Simulation summary

bare TiN(100) surface, reaction C2H5S* → C2H4 + S* + H* at a full inhibitor layer of ethanethiol (bound by EtSH → C2H5S* + ½ H2; 5.0 per nm²), surface cell area 1.78 nm² by transition-state theory on r2SCAN+rVV10 (remark: this method missed its lab check on layers' densities and losses; the loss may only thin the layer; with estimated vibrations) -> log10 of the net turnover frequency in s⁻¹ at 150 °C, neglecting competing reactions -12.7, log10 of the net turnover frequency in s⁻¹ at 250 °C, neglecting competing reactions -7.8, log10 of the net turnover frequency in s⁻¹ at 350 °C, neglecting competing reactions -4.4, log10 of the net turnover frequency in s⁻¹ at 450 °C, neglecting competing reactions -1.9
W(110), with half a layer of O in threefold hollows (2×1), reaction Hf(NMe2)4 → C8H23HfN4* + H* (by C-H scission, on the surface's metal atoms; Hf(NMe2)4 = tetrakis(dimethylamido)hafnium) at a full inhibitor layer of butanethiol (bound by BuSH → C4H9S* + ½ H2; 5.3 per nm²), 1.70 nm² cell, gas at 10 Pa by transition-state theory on optB88-vdW//r2SCAN+rVV10 (remark: not checked against measurements; from a constrained structure, not a true saddle; the final products' energy is unknown; with estimated vibrations) -> log10 of the net turnover frequency in s⁻¹ at 150 °C, neglecting competing reactions -45.4, log10 of the net turnover frequency in s⁻¹ at 250 °C, neglecting competing reactions -38.1, log10 of the net turnover frequency in s⁻¹ at 350 °C, neglecting competing reactions -33.1
a-SiO2 slab with 4.1 surface OH per nm², reaction O-H* + Ta(NtBu)(NMe2)3 → O-Ta(NtBu)(NMe2)2* + HNMe2 (Ta(NtBu)(NMe2)3 = (tert-butylimido)tris(dimethylamido)tantalum) at a full inhibitor layer of (dimethylamino)trimethylsilane (bound by SiMe3(NMe2) + H* → SiC3H9* + C2H7N; 2.8 per nm²), surface cell area 1.45 nm² by optB88-vdW//r2SCAN+rVV10 (remark: not checked against measurements; from a constrained structure, not a true saddle; one patch of a glass that a learned potential made; the slab has a lower form) -> saddle-point energy relative to the isolated reactants 1.06 eV, activation barrier from the adsorbed state 1.99 eV, ΔETS, inhibited minus uninhibited surface, each at its best site 2.65 eV
clean Cu(111), reaction [C8H18O3P]* + Ru(tmm)(CO)3 → [C8H18O3P]Ru(tmm)(CO)2* + CO (Ru(tmm)(CO)3 = tricarbonyl(trimethylenemethane)ruthenium) at a full inhibitor layer of octylphosphonic acid (bound by OctPO3H2 → PC8H18O3* + ½ H2; 5.4 per nm²), surface cell area 1.48 nm² by rev-vdW-DF2//r2SCAN+rVV10 (remark: not checked against measurements; an inhibitor lifts off the surface, over an unknown barrier; from a constrained structure, not a true saddle) -> saddle-point energy relative to the isolated reactants 6.36 eV, activation barrier from the adsorbed state 6.63 eV
Ru(0001) at full monolayer H* coverage on fcc sites, reaction RuCp2 → Ru(C5H5)* + C5H5* (RuCp2 = bis(cyclopentadienyl)ruthenium), surface cell area 1.01 nm² by rev-vdW-DF2//r2SCAN+rVV10 (remark: r2SCAN+rVV10 missed its lab check on barriers; the saddle covers only part of the step; the saddle may be that of another motion) -> activation barrier from the adsorbed state 2.09 eV, saddle-point energy relative to the isolated reactants 1.57 eV
a-HfO2 slab with 6.7 surface OH per nm², reaction [C7H8N]* + HfCl4 → Cl* + [C7H8N]HfCl3 at a full inhibitor layer of p-toluidine (bound by toluidine + OH* → C7H8N* + H2O; 4.2 per nm²), 1.19 nm² supercell, gas pressure 10 Pa by transition-state theory on rev-vdW-DF2//r2SCAN+rVV10 (remark: not checked against measurements; an unconfirmed saddle; one patch of a glass that a learned potential made; with estimated vibrations) -> log10 of the net turnover frequency in s⁻¹ at 150 °C, neglecting competing reactions -13.8, log10 of the net turnover frequency in s⁻¹ at 250 °C, neglecting competing reactions -11.5, log10 of the net turnover frequency in s⁻¹ at 350 °C, neglecting competing reactions -9.9